Zn4Te3Se (Pmn21)
functional: HSE
calculated bandgap: 2.21 eV

manganese orthosilicate (R3̄, No. 148)
functional: HSE
calculated bandgap: 4.02 eV

antiperovskite Sr₃PbO (Pm3̄m, No. 221)
functional: r2SCAN+rVV10
calculated bandgap: 0.00 eV

CuP (P1̄, No. 2), spin polarization neglected
functional: r2SCAN+rVV10
calculated bandgap: 0.00 eV

Be6P3N (P-1)
functional: HSE
calculated bandgap: 1.51 eV

B₃O₃N (R32, No. 155)
functional: HSE
calculated bandgap: 5.94 eV

FeOCl-type zirconium nitride iodide
functional: HSE
calculated bandgap: 2.19 eV

Ba2NiThO6 (C2/m)
functional: HSE
calculated bandgap: 2.97 eV

ordered Ba₁.₅Sr₀.₅TiReO₆ (Pn3̄m, No. 224)
functional: HSE
calculated bandgap: 0.79 eV

ScAlTiO₅ (Cm, No. 8)
functional: r²SCAN
calculated bandgap: 3.16 eV

Tm3ScS6 (Ia-3)
functional: HSE
remark: 4f levels left out
calculated bandgap: 3.10 eV

ordered Mg₀.₅Zn₂.₅Ir (I4mm, No. 107)
functional: r²SCAN
calculated bandgap: 0.00 eV